Computed values

Calculations on thermal Ir ALD on Ir(211) with CpIr(C2H4)2 as the precursor and H2O as the co-reactant (doses: 10 Pa for 2 s then 100 Pa for 10 s, with 5 s purges) with a mean-field microkinetic model on optB88-vdW//rev-vdW-DF2 (worse than guessing on published processes) (remark: this model missed its lab check; every site acts as a step edge in the model; the precursor already loosens a ligand as it lands; the model has no sink for the precursor's carbon, so any that stays limits growth; no sign that the precursor is stable) yield a highest temperature of the ALD window, scanned from 50 to 400 °C of 400 °C.
With r2SCAN+rVV10, we obtain for the reaction O-H* + HfCp2Cl2 → O-Hf(C5H5)Cl2* + CpH (HfCp2Cl2 = dichlorobis(cyclopentadienyl)hafnium) on a-SiO2 (4.1 OH/nm²) (lateral cell area: 1.45 nm²) (remark: includes a surface proton's move; one patch of a glass that a learned potential made; the slab has a lower form) a length of the new Hf-O bond in the product of 2.26 Å.